Calculated properties

HSE03 run on Suzuki-type Li₆MgCl₈ (Fm3̄m) finished: calculated widest gap near the Fermi level = 7.323 eV, calculated gap between filled and empty levels = 7.323 eV